First-principles data

bare MgO(100), one impact of a neutral 5 eV H atom, incident along the normal, on a line that passes 1.09 Å from O at the top and 1.11 Å from Mg at the top, slab at 0 K by r2SCAN molecular dynamics (remark: one trajectory, not a mean) -> largest depth attained by H along the inward normal from the uppermost host atom (negative above it) 1.67 angstrom, shortest distance reached between the projectile and any magnesium atom 1.34 angstrom, shortest distance reached between the projectile and any oxygen atom 0.78 angstrom